Computed values

* Sn2Si2Ge3 in P1, neutral Si vacancy (site 2 of 4), 42-atom cell: PBEsol mean outward shift of the defect site's first shell of neighbours -0.443 Å, largest shift of a host atom 0.495 Å
* NbVMo2B4 in Amm2, C substituting for B (site 1 of 3), 1 in 12: HSE06 density of states within about 0.4 eV of the Fermi level 0.342 states/eV per atom
* 4H(b)-TaSe₂, Ta-site Bi (Bi_Ta) (site 1 of 2), 1 in 16: r2SCAN (remark: doubtful: the cells may differ in a second way, such as a distortion that only some of them made, so their differences needn't come from the stated change) density of states within about 0.4 eV of the Fermi level 0.462 states/eV per atom
* hexagonal Cr₂W₂CN₃ in P6̄m2: r2SCAN density of states within about 0.4 eV of the Fermi level 0.558 states/eV per atom
* rhombohedral Pt₂CoRh in R3̄m: PBEsol energy of formation 0.0 eV per atom
* K2SnZrSe4 in P2/m, Hf substituting for Zr, 1 in 4: PBEsol substitution energy 0.1 eV
* orthorhombic ordered Mg₀.₇₅Cd₀.₂₅O in Pmn2₁, Mg-site Na (Na_Mg) (site 2 of 2), 1 in 12: PBEsol net spin moment of the cell 1 μB, largest spin moment on one atom 0.140 μB
* tetragonal Ru₂HoGe₂ in I4/mmm: HSE06 density of states within about 0.2 eV of the Fermi level 0.363 states/eV per atom, spin polarisation near the Fermi level -1.37 %, largest spin moment on one atom 4.052 μB [experiment: ordered moment 6.6 μB (for Ho)]
* trigonal Co₆USc₃Ge₂ in P3m1, Ge-site Si (Si_Ge) (site 1 of 2), 16.7% Si: r2SCAN density of states within about 0.4 eV of the Fermi level 0.974 states/eV per atom
* ZrRhAs in Pnma, (010) surface, 5.9 Å film: r2SCAN+D3(BJ)+SOC density of states within about 0.2 eV of the Fermi level 0.555 states/eV per atom
* tetragonal Ga₂AlCuNiIr in I4mm: PBEsol volume 13 Å³ per atom
* TiIr3 in P63/mmc, V substituting for Ti, 1 in 6: r2SCAN substitution energy 0.7 eV